First-principles data

Within TPSS, tetragonal CsClF (space group I4/mmm) is found to have a volume of 30.4 Å³ per atom.